Computed values

We ran ωB97M-V//r2SCAN+rVV10 on the ligand transfer F* + SiCl4 → Cl* + SiFCl3, which hands Cl to a top Si atom (originally bonded to 3 O and 1 F) on amorphous-phase SiO2, θ(F) = 4.1 nm⁻² (periodic surface cell, 1.45 nm² in area) (remark: r2SCAN+rVV10 missed its lab check on barriers; one patch of a glass that a learned potential made) and found that its Ea from the adsorbed state is 2.18 eV, its ΔETS (relative to the separated reactants) is 1.61 eV, its reverse barrier height referenced to the adsorbed products is 1.83 eV and its largest cumulative energy rise from any state to a later one on the reaction and desorption pathway is 2.18 eV.
When the reaction SiH3* → SiH* + H2(g) (elimination from an adsorbed fragment; the group's H leaves with one of its own H atoms) at the two atoms of one dimer (Si-SiH3 and Si-H) on otherwise H-covered Si(001)-2×1 (2.36 nm² cell) is calculated with rev-vdW-DF2//r2SCAN+rVV10 (remark: not checked against measurements), the activation barrier is 1.95 eV, the Eb,rev referenced to the adsorbed products is 0.11 eV and the max(Ej − Ei) over all states i and later states j of the reaction path, including the desorbed state is 2.02 eV.